Simulation summary

Formula & Case & Method & d_min(N_ads-Y_surf) [Å] & Largest Δr(Si–N) upon adsorption [Å] & Largest Δr(C–N) upon adsorption [Å] \\
\hline
SiMe2(NMe2)2 adsorbed on hydroxylated bixbyite Y2O3(111), with 3.1 bridging OH per nm² & not dissociated, surface concentration 0.52E14 cm-2 & r²SCAN+rVV10 & 2.75 & 0.053 & 0.035 \\